Compound  Symmetry  Theory  Crystal density [g/cc]  Energy above the lowest-energy combination of other phases [meV per atom]  Cohesive energy [eV per atom]
ZnVOF5  I4mm  r²SCAN+rVV10  3.40  33  4.51